{"compound": "S in bcc W at the Σ = 3 symmetric tilt boundary, GB plane (111), rotation axis [1-10]", "system": "solute swapped for a W atom 2.0 Å from the plane of the boundary, one per 0.70 nm² of boundary area", "method": "r2SCAN", "remark": "this method missed its lab check", "segregation energy from a substitutional site in bulk W (negative if bound) [eV]": -1.50}